Simulation summary

r2SCAN run on amorphous In-Ga-Zn-O (In:Ga:Zn = 10:1:1), O atom (bonded to 3 In and 1 Zn; 3.69 Å from the defect) at interstitial H (charge +1; as a hydroxyl; nearest metals Zn at 2.2 Å, In at 2.6 Å, In at 2.7 Å, In at 2.8 Å and In at 2.9 Å) (remark: such values missed their lab check; a learned potential made the glass; the sign means little, as η is near 1) finished: NQCC C_Q for ¹⁷O = 3.02 MHz, EFG asymmetry parameter η = 0.91
r2SCAN run on zinc-blende boron nitride, vacancy–carbon defect pair (V_B–C_N), lowest-energy configuration for each charge state (remark: not checked against measurements) finished: P_min (q = -2, E_F at VBM), lowest principal value of the elastic dipole tensor P_ij (P > 0 for expansion) = -5.4 eV, median eigenvalue of P_ij for q = -2 and E_F = E_v (positive = lattice expansion) = 14.7 eV, elastic dipole tensor, max. principal value (q = -2, E_F at VBM, > 0 for expansion) = 14.7 eV
r²SCAN+rVV10 run on Co on Se's site in free-standing monolayer 2H-MoSe2 (remark: a lower bound, as the guest's own compounds aren't counted; not checked against measurements) finished: E^f[D^0] at the Mo-rich limit, with hcp Co as the Co reservoir = 2.88 eV, E^f[D^0] at the Se-rich limit, with hcp Co as the Co reservoir = 3.90 eV
HSE06 on r²SCAN+rVV10 geometries run on slab model of the tetragonal Hf0.5Zr0.5O2 (100) surface (P42/nmc, free-standing, 8 cation layers), bare slab with cations ordered in alternating Hf and Zr planes, Miller indices for a 3.6 × 3.6 × 5.2 Å cell (remark: not checked against measurements; the film left that phase as it relaxed, and what it became depends on the search) finished: slab energy in excess of the bulk crystal divided by the total area of both surfaces = 1.164 J/m², relative energy with the bulk monoclinic (P21/c) phase set to zero = 461.3 meV per cation, magnitude of the vacuum-level step across the film = 0.00 eV